Computed values

At the r²SCAN on r²SCAN+rVV10 geometries level, a surface Rh atom (bonded to 9 Rh, and to In of the adsorbate; level with the adsorbate-free surface's top heavy atom; one of 3 alike) beside reacted InCl3 (split into ClIn (on Rh) and 2 × Cl (on Rh)) on clean (111) surface of rhodium (at a coverage of 1.01/nm²) (remark: other products may be lower) shows a Bader charge of Rh (ground state) of -0.17 e, a Bader charge of Rh (with the core hole, counting its charge) of -0.26 e and a range of the initial-state Rh 3d5/2 shifts over the like atoms (highest less lowest) of 0.10 eV.